Calculated properties

Compound; Symmetry; System; Theory; Remark; Result
wurtzite AlN; P63mc; Pd on Al's site, net spin 1 μB at charge -2 and 0 μB at charge -3; HISS; this method missed its lab check; "transition level above valence band (-2/-3) 5.15 eV; transition level below conduction band (-2/-3) 1.47 eV"
Ru; P63/mmc; ordered alloy with Si on 1 of 16 Ru sites, neutral Ru15Si cell of symmetry P-6m2, in tension along [0001], other stresses relaxed; RPBE; -; "true tensile stress (at 1% tensile strain) 4.46 GPa; true tensile stress (at 2.5% tensile strain) 10.7 GPa; true tensile stress (at 5% tensile strain) 19.6 GPa; true tensile stress (at 7.5% tensile strain) 26.8 GPa; true tensile stress (at 8.8% tensile strain) 29.6 GPa; true tensile stress (at 10% tensile strain) 31.8 GPa"
4H-silicon carbide; -; V_{Si}-Sc_{Si}, on the hexagonal site of Si and the quasi-cubic site of Si, net spin 2 μB at charge -1 and 3 μB at charge -2, in a metastable form at charge -1; DD-r2SCAN; "the same atoms are lower as another defect; may be a broken-symmetry spin state; the spin is unsure; the pair isn't bound at some charges; such values missed their lab check"; "vertical emission energy if radiative (electron capture at charge -1) 1.39 eV; vertical photoionization energy (electron release from charge -2) 1.87 eV; vertical emission energy if radiative (hole capture at charge -2) 1.63 eV; vertical photoionization energy (hole release from charge -1) 2.11 eV"
gaseous GaMe2(hmds); -; name: (bis(trimethylsilyl)amido)dimethylgallium; PBE0-D3(BJ)//ωB97X-D3(BJ); not checked against measurements; "adiabatic ionization energy 7.43 eV; adiabatic electron affinity 0.18 eV; anion vertical detachment energy 1.34 eV"
cleavage of HI* to H* + I* on Mo(110) with a preadsorbed F adlayer of areal density 10.7 nm⁻²; -; 1.12 nm² cell; harmonic transition-state theory on RPBE//rev-vdW-DF2; "the layer has a lower arrangement that the search missed; the layer rearranges into a higher form than its reference, and a lower one may exist; any barrier to entering the layer is left out; the saddle is mainly another motion than the bond's breaking"; log10 of the reaction probability per collision from the gas (300 °C, if the layer doesn't block it) -3.2
the aqueous oxidation of the Si-Si bond of Si(SiH3)(OH)2-SiH3 (a cluster model of silicon) by HO2⁻; -; 6 further explicit waters, etchant at 1 mol/L, multistep oxidation; r2SCAN-D4/SMD//B3LYP-D4; this method missed its lab check; "Gibbs energy barrier at 25 °C (largest rise from the reactants or any minimum reached first) 36.4 kJ/mol; log10 of the Eyring rate per bond in s⁻¹ (25 °C, 1 mol/L of etchant) 6.4"
charge-compensated Y-doped tetragonal HfO2 (P42/nmc) with Y on 6.25% of cation sites and vacancies on 1.56% of O sites; -; clamped to the polar phase's (001) plane at -3% biaxial strain, in its own lowest orientation, one quasi-random Hf30Y2O63 cell; r2SCAN+rVV10; this method missed its lab check; energy relative to the polar Pca21 film 13.4 meV per formula unit
(Ge, Sn)-codoped t-ZrO2 (P42/nmc) with dopants on 3.12% and 3.12% of cation sites, respectively; -; stress-free, one quasi-random Zr30GeSnO64 cell; r²SCAN; not checked against measurements; mean optical permittivity 5.02